NV⁻ in diamond at (−0.3, −0.3, +1)% strain / ΔSCF r²SCAN with transition dipole from the orbitals / spontaneous emission lifetime: 17.4 ns
OV⁰ (3C-SiC host, strain in %: +0.3, +0.3, −1) / ΔSCF r²SCAN with transition dipole from the orbitals / spontaneous emission lifetime: 29.4 ns